thermal Ru ALD (substrate: Ru(0001), pulse order: Ru(DMBD)(CO)3, CH3CH2I, H2) (doses: 10 Pa for 2 s then 100 Pa for 10 s then 100 Pa for 10 s, with 5 s purges, dmbd: 2,3-dimethylbutadiene) was studied in a mean-field microkinetic model on r2SCAN+rVV10//rev-vdW-DF2 (worse than guessing on published processes) (remark: this model missed its lab check; the model has no sink for the precursor's carbon, so any that stays limits growth; self-limited growth), where its net number of Ru atoms deposited per unit area per cycle at 300 °C equals 2.2 atoms/nm² and its net number of Ru atoms deposited per unit area per cycle at 400 °C equals 2.6 atoms/nm².